gaseous PH2(CF3), name: (trifluoromethyl)phosphine | ωB97M-V//ωB97X-D3(BJ) | P 3p weight in the hole orbital created by vertical ionization: 69 % | P 3s weight in the hole orbital created by vertical ionization: 14 % | F 2p weight in the hole orbital created by vertical ionization: 8 % | H 1s weight in the hole orbital created by vertical ionization: 4 % | root-mean-square radius of the orbital emptied on vertical ionisation: 1.5 Å
gaseous PH2(NH2), name: aminophosphine | ωB97M-V//ωB97X-D3(BJ) | P 3p weight in the hole orbital created by vertical ionization: 68 % | P 3s weight in the hole orbital created by vertical ionization: 15 % | H 1s weight in the hole orbital created by vertical ionization: 11 % | N 2p weight in the hole orbital created by vertical ionization: 4 % | root-mean-square radius of the orbital emptied on vertical ionisation: 1.4 Å
gaseous PH2(SiH3), name: (silyl)phosphine | ωB97M-V//ωB97X-D3(BJ) | P 3p weight in the hole orbital created by vertical ionization: 71 % | P 3s weight in the hole orbital created by vertical ionization: 11 % | H 1s weight in the hole orbital created by vertical ionization: 8 % | Si 3p weight in the hole orbital created by vertical ionization: 8 % | root-mean-square radius of the orbital emptied on vertical ionisation: 1.7 Å